Simulation summary

HSE06 ΔSCF on r2SCAN+rVV10 geometries predicts that a surface Zr atom (bonded to 5 O, and to Cl of the adsorbate; 0.8 Å below the adsorbate-free surface's top heavy atom) beside the adsorbed product of the step TiCl3* → TiCl2* + Cl* (earlier: TiCl4 dissociates at its bond to Cl) on ZrO<sub>2</sub>(-111) (monoclinic, clean surface) (surface coverage 0.75 nm⁻²) (remark: its lab check passed, but had no case like this; the product may have lower forms; less sure for a transition metal in a compound) has a Zr 3d5/2 chemical shift referenced to the substrate's own Zr 3d5/2 line of 0.05 eV.